optPBE-vdW predicts that a (001)-oriented surface of W4Ta2Ti (space group C2/m, No. 12) (21.3 Å thick film) (remark: doubtful: it includes the strain energy of another functional's geometry) has a surface formation energy of 3.41 J m⁻².
r²SCAN predicts that a neutral Mg vacancy in Mg2SiTe4 (space group I-42m) (56-atom cell, from the pure elements) has an energy of formation of 3.91 eV.
r²SCAN gives the neutral copper interstitial in ordered In0.375Al0.625P0.75Sb0.25 (space group Cm, No. 8) (48-atom simulation cell) (remark: doubtful: a label or description may not fit the structure that was computed) a DOS within ~0.4 eV of EF of 0.064 states/eV per atom.
HSE gives gadolinium on the strontium site in CuSr2O3 (space group Immm, No. 71) (1 out of 10) (remark: doubtful: it includes the strain energy of another functional's geometry) a substitution energy E_sub of -3.11 eV.